Computed values

Formula & Case & Theory & Fluorine-titanium distance in the transition-state geometry, for the bond that forms [Å] & Molybdenum-oxygen distance in the transition-state geometry, for the bond that forms [Å] & Interatomic Mo-F distance in the activated complex (bond cleaved by the reaction) [Å] & Lower limit of the imaginary vibrational frequency at the transition state [cm^-1] \\
\hline
bare anatase TiO$_{2}$(101) & ligand transfer O* + MoF6 → O-MoF5* + F*, which hands F to a top Ti atom (originally bonded to 5 O), periodic surface cell, 1.55 nm² in area & r2SCAN+rVV10 & 2.26 & 2.91 & 1.91 & 51 \\